Calculated properties

HSE06 gives the (1 1 1) face of Rb2PdF6 in Fm-3m (thickness t = 9.9 Å) an electron affinity of 3.82 eV. HSE06 gives Mg on the Hf site in cubic hafnium(IV) nitride (sublattice concentration 1/24) (remark: doubtful: it includes the strain energy of another functional's geometry) a ΔE_sub of 5.70 eV. PET-OMat-S (machine-learned potential) predicts that HfTiSi in P-62m has a compression modulus of 138 GPa. r2SCAN gives a neutral Nb vacancy (8-fold site) in Nb3Ru4Cu in I4/mmm (32-atom cell) a mean density of states in a window of roughly ±0.4 eV centred on EF of 0.517 states/eV per atom. HSE06 predicts that RbK7H2Cl2Br4 in Cm has an average distance from K to its 6 nearest neighbors of 3.217 Å and an average distance from Rb to its 6 nearest neighbors of 3.277 Å. r2SCAN gives B substituting for Te in NiAs-type ScTe in P63/mmc (12.5% B) a mean density of states in a window of roughly ±0.4 eV centred on EF of 0.553 states/eV per atom. vdW-DF3-opt2 gives the (10-10) face of Sc2Pt3Sn in P-3m1 (thickness t = 4.0 Å) an electron work function of 4.04 eV. SCAN+rVV10 gives As on the Se site (next to 1 Ca, 4 Mg and 1 Mn) in CaMg2MnSe4 in Fmmm (sublattice concentration 1/16) a calculated largest Eg near the Fermi energy of 0.997 eV and a calculated HOMO-LUMO energy gap ΔEHL of 0.353 eV. r2SCAN predicts that the (1 0 0) face of BaRhPtIn2 in P4/nmm (thickness t = 4.6 Å) has a mean density of states in a window of roughly ±0.2 eV centred on EF of 0.511 states/eV per atom. r2SCAN predicts that Ni substituting for Zn (next to 4 Ag and 8 Zn) in Ag4Zn5 in I4/mmm (1 in 15) has a ΔE_sub of 0.18 eV. PET-OMat-S+D3(BJ) (machine-learned potential) predicts that MgHgZn2Se4 in I-42m has a formation energy per atom of -0.66 eV atom⁻¹. LDA gives a neutral Hf vacancy in Hf3ZrC4 in Pm-3m (32-atom cell) (remark: doubtful: the cell's symmetry or starting geometry may have kept it from a lower structure) a mean density of states in a window of roughly ±0.4 eV centred on EF of 0.260 states/eV per atom. PBEsol gives Ga on the Sn site in CBTSe in Ama2 (sublattice concentration 1/4) a ΔE_sub of -0.32 eV. SevenNet-0 (machine-learned potential) gives a neutral native Ga interstitial in Co2Ga3 in P-3m1 (30-site supercell, μ_Ga at the Ga-rich limit) a formation enthalpy of 0.60 eV. HSE06 predicts that the (11-20) face of In5NP3As in R3m (thickness t = 4.1 Å) has a calculated energy band gap of 2.44 eV. rVV10 gives Sb substituting for Te in WMoSe3Te in P-3m1 (1 in 8) a ΔE_sub of 1.02 eV. PET-MAD-S 1.6 (machine-learned potential) predicts that Sc5Ti3As8 in Cm has a compression modulus of 91 GPa. r²SCAN+SOC predicts that the (0 1 0) face of La3Ru2Cu4 in C2/m (thickness t = 8.4 Å) has an electron work function of 3.31 eV. r2SCAN predicts that ordered Mg0.4Zn0.6S in Imm2 has a lattice constant a of 3.881 Å, a lattice constant b of 19.50 Å and a c of 5.487 Å. HISS gives the (0 1 0) face of σ-nickel pyrophosphate (thickness t = 9.8 Å) (remark: not the ground state) a calculated energy band gap of 5.70 eV. r2SCAN predicts that Mg8ScPt6 in R-3 has a mean density of states in a window of roughly ±0.4 eV centred on EF of 0.372 states/eV per atom. PBEsol predicts that the (10-11) face of Fe3SnGe in R-3m (thickness t = 17.0 Å) has a net magnetic moment μ of 1.10 μB/atom. PBEsol predicts that As on the Ge site (site 1 of 3) in ZrTiNi2Ge4 in P4mm (sublattice concentration 1/16) has a mean density of states in a window of roughly ±0.4 eV centred on EF of 0.669 states/eV per atom. rigid-ion Morse (force field) gives MgZn5O6 in C2/m an arithmetic mean of the Voigt and Reuss shear moduli of 111.4 GPa, a VRH-averaged elastic modulus E of 278.7 GPa, a ν_VRH of 0.251, a polycrystalline P-wave velocity of 7.031 km s⁻¹, a transverse sound velocity vt of the polycrystalline aggregate of 4.054 km s⁻¹ and a Debye temperature derived from elastic moduli of 641.2 K. r2SCAN predicts that the (1 1 0) face of AgInSn in F-43m (thickness t = 4.7 Å) has a mean density of states in a window of roughly ±0.2 eV centred on EF of 0.431 states/eV per atom. PBEsol gives the (11-20) face of SrAu2Ga2Sn in P-3m1 (thickness t = 9.0 Å) a mean density of states in a window of roughly ±0.2 eV centred on EF of 0.434 states/eV per atom. MS1 predicts that Nb13Au3 in Amm2 has a mean density of states in a window of roughly ±0.4 eV centred on EF of 0.835 states/eV per atom. HSEsol gives Ti5Si3 in P63/mcm a mean density of states in a window of roughly ±0.4 eV centred on EF of 0.411 states/eV per atom. mBEEF predicts that the (110) surface of Ti3Fe2Ga in P4/mmm (8.2 Å film) has an electron work function of 4.46 eV. r²SCAN+D3(BJ)-ATM gives S substituting for N in H6AsNO4 in I-42d (1 in 4) a net spin magnetization integrated over the cell of 1 Bohr magnetons. PBEsol+DMFT predicts that TiVC in R3m has a largest long-lived d-shell local moment in the paramagnetic state of 0.234 Bohr magnetons, a largest instantaneous d-electron local moment of 1.822 Bohr magnetons and a m*/m_band of 1.224. r²SCAN+SOC predicts that the (1 0 0) face of CaMgSb in I4/mmm (thickness t = 8.8 Å) (remark: doubtful: it includes the strain energy of another functional's geometry) has a surface formation energy of 0.84 J m⁻².